transition-state theory on r²SCAN+rVV10 gives MoO2Cl2 adsorbed on a full inhibitor layer of trichloro(propyl)silane (bound by Si(nPr)Cl3 + H* → SiC3H7Cl2* + HCl; 2.6 per nm²), less one molecule per cell, on amorphous Si3N4 with 4.3 NH2 and 4.3 NH per nm² (1.16 nm² cell) (remark: not checked against measurements; one patch of a glass that a learned potential made; the slab has a lower form; with estimated vibrations) an Arrhenius activation energy of molecular desorption at 400 °C of 0.47 eV, a log10 of the frequency factor for molecular desorption in s⁻¹ at 400 °C of 16.4, a log10 of the molecular desorption rate constant in s⁻¹ at 250 °C of 11.8 and a log10 of the molecular desorption rate constant in s⁻¹ at 400 °C of 12.9. r²SCAN+rVV10 predicts that a substrate-free HfO2 film 5 cation layers thick, cut parallel to the (-111) plane of the monoclinic P21/c crystal (at -3% biaxial strain, bare) (remark: not checked against measurements) has a γ_surf (mean of both faces, relative to the equally strained crystal) of 1.4 J m-2, a total energy referenced to the zero-strain bulk monoclinic phase (space group P21/c) of 452.2 meV per cation, an E_rel of the parent bulk at equal strain (ref. unstrained bulk m-phase, P21/c) of 94.9 meV per cation and an absolute vacuum-level difference between the two surfaces of 0.00 eV. RPBE//rev-vdW-DF2 predicts that the reaction AlBr* + H* → Al* + HBr* on Al-terminated γ-TiAl(110) (remark: this method puts whole depositions too far uphill) has a reaction energy at infinite separation of the adsorbed species of 2.42 eV. r²SCAN+rVV10//rev-vdW-DF2 predicts that surface-bound Ni(CO) on silicon-terminated NiSi2(111) (remark: the same calculation in rev-vdW-DF2 missed its lab check) has a formation energy w.r.t. Ni(s) + CH4(g) + H2O(g) + H2(g) of 1.13 eV. ωB97M-V/SMD//B3LYP-D4 predicts that Ge–Si bond cleavage in GeH(GeH3)(SiH3)-SiH3 (a cluster model of SiGe) by HF2⁻ in aqueous solution (3 further explicit waters, etchant at 1 mol/L, direct path with no adduct) (remark: this method missed its lab check) has a free energy of the pre-reaction complex with respect to the isolated reactants at 25 °C of 28.3 kJ/mol, a Gibbs energy of the transition state relative to the separated reactants (Si-F forms, Ge-F forms, Ge-Si breaks and H transfer, 25 °C) of 167.4 kJ/mol and a ΔGPC relative to isolated reactants (T = 25 °C) of 25.5 kJ/mol. LAK ΔSCF on r²SCAN geometries gives an O atom (neighbours Ga at 1.92 Å (which has 5 O), Zn at 1.94 Å (4 O), Zn at 2.08 Å (5 O), In at 2.36 Å (6 O)) in amorphous phase of InGaZnO4 (270 K/ps quench) (defect-free, quenched sample 7) (remark: not checked against measurements; a learned potential made the glass) an O 1s core-level shift (CLS) from the mean O binding energy in the pristine film of -0.28 eV. HSE06 + Boltzmann transport with a constant mean free path predicts that B13C2 in R-3m (r2SCAN structure) (remark: the same calculation in r2SCAN missed its lab check) has a low-field ordinary Hall constant at 295 K for a field applied along the a direction (positive if hole-like) of 1.14 ×10⁻¹⁰ m³/C, a 295 K low-field ordinary Hall coefficient (B along c, electrons negative, holes positive) of 1.53 ×10⁻¹⁰ m³/C and a directionally averaged low-field Hall coefficient R0 at T = 295 K of 1.27 ×10⁻¹⁰ m³/C. r²SCAN + Landauer transport predicts that F occupying an interstitial site at the CsCl-type RuAl Σ5 (210)/[001] symmetric tilt grain boundary (2.51 solute atoms per nm²) (remark: this method missed its lab check on pure metals' clean boundaries; the solute changed the boundary's structure; may not be converged) has a solute-induced increase in specific grain boundary resistance of 0.21 fΩ m², a RA product of 2.02 fΩ m², a mean electron reflection probability of 72.9 % and a Landauer G/A of 0.3620 ×10¹⁵ S/m². B2GP-PLYP-D3(BJ)//ωB97X-D3(BJ) gives gaseous Sn(SH)3 (name: tris(sulfanyl)tin) (remark: not checked against measurements) a vertical ionization potential of 7.98 eV, an adiabatic ionization energy (AIE) of 7.18 eV, a vertical electron affinity of 2.39 eV, an adiabatic electron affinity EA_ad of 3.14 eV and an anion vertical electron detachment energy (VEDE) of 3.64 eV. r²SCAN+rVV10 predicts that the reaction Si-O + H2 → Si-H + H-O of one molecule with one Si-O bond in a-SiOCN containing 11 at.% H (Si40O40N18C10H14 cell) (at one 1.67 Å bond picked for a low transition state, with the attacked Si bonded to 3 O and 1 C, and the leaving O to 2 Si at an angle of 158° to the bond) (remark: barely checked against measurements; the glass is a bond-switching model; other bonds change too; probably about 0.2 eV too low, to judge by coupled cluster on molecules; the highest of 2 saddles) has a reaction barrier measured from the free molecule and the empty glass of 1.81 eV and a barrier height from the molecule's lowest-energy configuration adjacent to the bond of 1.93 eV. r²SCAN + Landauer transport gives Ir replacing Al at an asymmetric grain boundary of CsCl-type IrAl (Σ = 75, boundary planes (3 -4 0) and (2 -11 10), misorientation angle 52.2°) (lowest arrangement found, 2.98 antisite atoms per nm²) (remark: this method missed its lab check on pure metals' clean boundaries; may not be converged) a RA product of 8.51 fΩ m², a mean reflection coefficient for electrons arriving from the (3 -4 0) grain of 72.3 %, a mean reflection coefficient for electrons arriving from the (2 -11 10) grain of 72.6 % and a Landauer G/A of 0.08515 ×10¹⁵ S/m². HSE06-D3(BJ)//r²SCAN+rVV10 gives the reaction GaCl3(g) → GaCl2* + Cl* (dissociative adsorption) at two neighbouring atoms of a step's edge (bare Si and bare Si) on otherwise hydrogen-terminated Si(001) 2x1 surface with non-rebonded SB-type steps (4.73 nm² cell) (remark: r2SCAN+rVV10 missed its lab check on barriers; a barrierless path may exist; a higher saddle may lie on the way; a spin crossing wasn't calculated; the saddle covers only a later part of the step) an activation barrier from the start of the path of 0.01 eV, a saddle-point energy relative to the separated reactants of -2.64 eV, a barrier for the reverse reaction of 0.46 eV and an energetic span of the reaction path (largest rise from any state to a later one) of 0.01 eV. B2GP-PLYP-D3(BJ)//ωB97X-D3(BJ) gives dissociative ionization of gaseous IrOBr3 into IrOBr2 + Br⁺ + 2 e⁻ by electron impact (remark: not checked against measurements) a thermodynamic energy threshold E_thr at 0 K of 13.61 eV. a collision-limit estimate on CCSD(T)//PBE0-D3(BJ) predicts that the gas-phase reaction GeMe3I → GeMe3 + I (remark: not checked against measurements) has a log10 of an upper bound on the high-pressure rate constant in s⁻¹ at 200 °C of -17.4, a log10 of an upper bound on the high-pressure rate constant in s⁻¹ at 300 °C of -11.5 and a log10 of an upper bound on the high-pressure rate constant in s⁻¹ at 400 °C of -7.3. B2GP-PLYP-D3(BJ)//ωB97X-D3(BJ) predicts that gaseous IrMeCl3 (name: trichloro(methyl)iridium) (remark: not checked against measurements) has a vertical ionization potential of 9.15 eV, an adiabatic ionization energy (AIE) of 8.67 eV and a vertical electron affinity of 2.95 eV. scalar-relativistic r²SCAN predicts that an isolated system of one neutral krypton atom and one neutral cesium atom (lowest electronic state found, spin-unrestricted) has a ⟨S^2⟩ at 0.7 Å separation of 0.75, a ⟨S^2⟩ at 0.8 Å separation of 0.75, a ⟨S^2⟩ at 0.9 Å separation of 0.75, a ⟨S^2⟩ at 1 Å separation of 0.75, a ⟨S^2⟩ at 1.1 Å separation of 3.76 and a ⟨S^2⟩ at 1.2 Å separation of 3.76.